Computed values

Ir on Al's site in Al7BN8 (Cm) (an ordered alloy, on the 4b site with 4 N neighbours at a mean 1.90 Å) was studied in HSE06, where its d_min(Ir–N), q = -3 equals 2.10 Å, its distance of the Ir atom from the lattice site, charge -3 equals 0.56 Å, its d_min(Ir–N), q = -4 equals 2.09 Å and its distance of the Ir atom from the lattice site, charge -4 equals 0.66 Å.